First-principles data

ZrSn3S8 [P2/m], sheet, 1 layer by PBE+D3(BJ) => cleaving energy 0.3 J m⁻²
MgPbO2 [P4mm, #99], two-dimensional (2D) nanosheet, 1 layer by DFT-LDA => cleaving energy 0.3 J m⁻²
antimony telluride (Sb2Te3) [Pnma, #62], two-dimensional (2D) nanosheet, 2 layers by MACE-MPA-0+D3(BJ) (machine-learned potential) => cleaving energy 0.5 J m⁻²
ordered Hf0.75Zr0.25Se2 [C2/m, #12], two-dimensional (2D) nanosheet, 1 layer by PET-OMat-S+D3(BJ) (machine-learned potential) => cleaving energy 0.4 J m⁻²
titanium disulfide (TiS2) [P-3m1, #164], two-dimensional (2D) nanosheet, 2 layers by PBE+D3(BJ) => cleaving energy 0.6 J m⁻²
pyrochroite H2MnO2 [P-3m1], sheet, 2 layers by LDA+U (remark: not the ground state) => cleaving energy 0.9 J m⁻²
ordered Sn0.25Ge0.75I2 [R-3m, #166], two-dimensional (2D) nanosheet, 3 layers by rVV10 => cleaving energy 0.3 J m⁻²
ThTe2I2 [C2/m, #12], two-dimensional (2D) nanosheet, 2 layers by r2SCAN+D3(BJ) => cleaving energy 0.2 J m⁻²
lead iodide (PbI2) [P63mc, #186], two-dimensional (2D) nanosheet, 3 layers by PET-MAD-S 1.6+D3(BJ) (machine-learned potential) => cleaving energy 0.2 J m⁻²
β-vanadium pentoxide, two-dimensional (2D) nanosheet, 1 layer by PBE+D3(BJ) => cleaving energy 0.4 J m⁻²
PbSiAsSb [R3m, #160], two-dimensional (2D) nanosheet, 2 layers by DFT-LDA => cleaving energy 0.1 J m⁻²
CdFeCl4 [C2/m, #12], two-dimensional (2D) nanosheet, 2 layers by rev-vdW-DF2 => cleaving energy 0.2 J m⁻²